At the r2SCAN level, In8As7Sb (No. 115) (under biaxial strain of +3.6% in the (001) plane) shows an ε_zz (z normal to the (001) plane) of -4.148 %. According to rev-vdW-DF2, Ti2Sn2SSe7 (No. 156) has an atomic volume of 23.0 Å^3/atom. According to PET-OMAD-S (machine-learned potential), Ti3SiB (Cmcm) (at 4 GPa) has an atomic volume of 13.5 Å^3/atom. According to HSE12, VBr2Cl (No. 40) has a max. atomic spin moment m_s of 1.869 μ_B.